Calculated properties

Task: estimate the r²SCAN result for a (011)-oriented surface of Y₃BiO₇ (space group Cmcm).
Answer: ionization potential 6.09 eV

Task: estimate the r²SCAN+rVV10 result for the (310) surface of TiV2O4 (space group Fd-3m).
Answer: ionization potential 3.57 eV

Task: estimate the r²SCAN+rVV10 result for a (010)-oriented surface of Ag₂MgSiSe₄ (space group Pc).
Answer: ionization potential 5.86 eV

Task: estimate the r²SCAN result for the (010) surface of AgMgGaSe3 (space group Cm).
Answer: ionization potential 5.84 eV

Q: What does r²SCAN give for a (100)-oriented surface of Cu₂SiS₃ (space group Cmc2₁)?
A: The ionization potential is 5.27 eV.

Q: What does r²SCAN+D4 give for a (0001)-oriented surface of 2H-WSe₂ (space group P6₃/mmc)?
A: The ionization potential is 5.20 eV.
Experiment gives it an ionisation energy of 5.3 eV ((0001) face, photoemission).

Task: estimate the r²SCAN+rVV10 result for a (210)-oriented surface of Cd₄BeSe₅ (space group I4̄).
Answer: ionization potential 6.00 eV

Task: estimate the r²SCAN+rVV10 result for the (010) surface of GaSeCl (space group Pnnm).
Answer: ionization potential 7.62 eV